According to r2SCAN+rVV10, Be(OH)2 (C2) has a theoretical excess of a free layer's least direct gap over its band gap of 0.12 eV, a depth of a free layer's highest filled level below the vacuum's of 7.01 eV, a step in the vacuum level across a free layer of 0.00 eV, a theoretical excess of a free layer's band gap over the crystal's of 0.29 eV and a net moment of a free layer of 0 μB per nm². According to optB86b-vdW, La₂GeI₂ (R3̄m) has a theoretical excess of a free layer's least direct gap over its band gap of 0.00 eV, a depth of a free layer's highest filled level below the vacuum's of 4.98 eV, a step in the vacuum level across a free layer of 0.00 eV, a theoretical excess of a free layer's band gap over the crystal's of 0.03 eV and a net moment of a free layer of 0 μB per nm².